{"compound": "Ni3PdSi4", "space_group": "#6", "system": "biaxial ε_∥ = -1%, (100) plane", "method": "PBE", "volume [Å³/atom]": 12.9}
{"compound": "ZrSi3O8", "space_group": "#12", "method": "PBE", "CBM effective mass [m_0]": 1.06}
{"compound": "Zn2CrFeO5", "space_group": "P63/mmc", "method": "r2SCAN", "largest local spin magnetic moment μ_spin [μ_B]": 4.130}
{"compound": "wolframite nickel tungsten oxide", "system": "ferromagnetic order", "method": "vdW-DF", "ΔE_f [eV/atom]": -1.91, "experimental value": "NiWO4 (P2/c): formation enthalpy = -1128 kJ/mol (298 K)"}
{"compound": "K2TeOF4", "space_group": "#63", "system": "P = 5 GPa", "method": "PBEsol", "calculated electronic band gap [eV]": 4.52}
{"compound": "MoWS3Se", "space_group": "#156", "system": "biaxial ε_∥ = +1.6%, (0001) plane", "method": "GFN1-xTB (tight binding)", "remark": "doubtful: it relaxed to a cell whose proportions differ from the given one's by over 8%", "E(ε) − E(0) [meV/atom]": 5.594, "average in-plane normal stress (+ tensile, − compressive) [GPa]": 3.080}
{"compound": "Sn3HfO8", "space_group": "#121", "method": "PBEsol", "remark": "doubtful", "orientationally averaged effective hole mass (harmonic average) [m_0]": 2.165}
{"compound": "Si3CGe2", "space_group": "#156", "system": "biaxial ε_∥ = +3%, (0001) plane", "method": "revPBE", "D(E) averaged from about 0.2 eV below to about 0.2 eV above E_F [states/eV per atom]": 0.088}
{"compound": "AuTeI", "space_group": "#14", "system": "biaxial ε_∥ = +3%, (010) plane", "method": "revPBE+D3(BJ)", "remark": "doubtful: it includes the strain energy of another functional's geometry", "E(ε) − E(0) [meV/atom]": 8.748}
{"compound": "Na2Mg2CS", "space_group": "P4mm", "method": "SevenNet-l3i5 (machine-learned potential)", "remark": "without LO-TO splitting", "ω_max(Γ) [cm^-1]": 477}
{"compound": "Pd5CoFe2", "space_group": "#123", "system": "biaxial ε_∥ = -0.75%, (100) plane", "method": "PBEsol", "c-axis length [Å]": 3.727, "ρ [g cm⁻³]": 10.93, "average nearest-neighbour interatomic distance [Å]": 2.633, "shortest Co nearest-neighbour distance [Å]": 2.633, "longest center-to-vertex distance in the Co coordination polyhedron [Å]": 2.695, "ε_zz (z normal to the (100) plane) [%]": 0.641}
{"compound": "Br2Cl3F3", "space_group": "#8", "system": "biaxial ε_∥ = +0.75%, (001) plane", "method": "PBE+D3(BJ)", "volume [Å³/atom]": 23.5}
{"compound": "Al4Ga3YN8", "space_group": "#8", "method": "PBEsol", "volume [Å³/atom]": 11.6}
{"compound": "ordered Sn0.25Ge0.75", "space_group": "#186", "system": "uniaxial strain ∥ [0001]: +1.5%", "method": "LDA", "D(E) averaged from about 0.2 eV below to about 0.2 eV above E_F [states/eV per atom]": 0.073, "E(ε) − E(0) [meV/atom]": 2.092, "stress along the uniaxial loading direction (positive for tension) [GPa]": 1.776}
{"compound": "TaTiC2", "space_group": "#166", "method": "PET-MAD-S 1.6 (machine-learned potential)", "volume [Å³/atom]": 10.6}
{"compound": "cubic Laves phase LaAl2", "space_group": "Fd-3m", "method": "PBEsol", "volume [Å³/atom]": 21.8}